Calculated properties

formula & symmetry & case & theory & remark & engineering shear strain at peak shear stress [%] \\
\hline
Ir & Fm$\bar{3}$m, cubic & sheared along [100] on (001), cell otherwise free to relax & GGA-PBEsol & not checked against measurements; in r2SCAN an instability sets in before the peak & 14 \\
InP & F$\bar{4}$3m, cubic & sheared along [1$\bar{1}$0] on (110), cell otherwise free to relax & RPBE & not checked against measurements; another distortion may set in much earlier & 42 \\
Al$_2$O$_3$ & R$\bar{3}$c, rhombohedral & corundum phase, relaxed shear deformation on the (01$\bar{1}$2) plane in the [01$\bar{1}$$\bar{1}$] direction & r2SCAN meta-GGA & not checked against measurements & 24.5 \\
Si & Fd$\bar{3}$m, cubic & sheared along [001] on (110), cell otherwise free to relax & r2SCAN meta-GGA & not checked against measurements & 31.5 \\
C & P63/mmc & graphitic structure, in shear on (0001) along [1-100], other stresses relaxed & rev-vdW-DF2 & not checked against measurements; so low a stress is rough, and there may be a later peak & 6.6 \\
ZnO & P6$_3$mc, hexagonal & wurtzite-type, sheared along [0001] on (11$\bar{2}$0) with the remaining stresses relaxed to zero & r2SCAN meta-GGA & not checked against measurements; in r2SCAN an instability sets in before the peak & 29.4 \\
W & Im-3m & in shear on (112) along [11-1], other stresses relaxed & GGA-PBEsol & not checked against measurements; in r2SCAN an instability sets in before the peak & 35 \\
BAs & F$\bar{4}$3m, cubic & sheared along [$\bar{1}$$\bar{1}$2] on (111), cell otherwise free to relax & r2SCAN meta-GGA & not checked against measurements & 25.8 \\
TaN & P$\bar{6}$m2, hexagonal & WC prototype, fully relaxed shear in the (0001)[2$\bar{1}$$\bar{1}$0] slip system & RPBE & not checked against measurements; in r2SCAN an instability sets in before the peak & 24.5 \\
MoSi2 & I4/mmm & C11b structure, in shear on (001) along [100], other stresses relaxed & RPBE & not checked against measurements & 23.4 \\
Ti & P6$_3$/mmc, hexagonal & sheared along [2$\bar{1}$$\bar{1}$0] on (0001), cell otherwise free to relax & GGA-PBEsol & not checked against measurements; in r2SCAN the structure is unstable, or nearly so, even before it's strained; sensitive to the electronic smearing; earlier instabilities weren't tested & 17.5 \\
Nb & Im-3m & in shear on (123) along [11-1], other stresses relaxed & r2SCAN meta-GGA & not checked against measurements; the structure may change to another form before the highest stress & 24.5 \\
Mo & Im-3m & in shear on (123) along [11-1], other stresses relaxed & RPBE & not checked against measurements & 24.5 \\
Au & Fm$\bar{3}$m, cubic & sheared along [100] on (001), cell otherwise free to relax & r2SCAN meta-GGA & not checked against measurements; so low a stress is rough, and there may be a later peak & 5.9 \\
SiO2 & P3121 & α-quartz structure, in shear on (01-11) along [-12-1-3], other stresses relaxed & r2SCAN meta-GGA & not checked against measurements; another distortion may set in much earlier; the indices depend on the axes' setting, which may be turned 180° about c from the usual one & 43.8 \\
Ag & Fm$\bar{3}$m, cubic & sheared along [100] on (001), cell otherwise free to relax & r2SCAN meta-GGA & not checked against measurements & 10.5 \\
Pt & Fm$\bar{3}$m, cubic & sheared along [001] on (110), cell otherwise free to relax & GGA-PBEsol & not checked against measurements; sensitive to the electronic smearing; in r2SCAN an instability sets in before the peak & 17.5 \\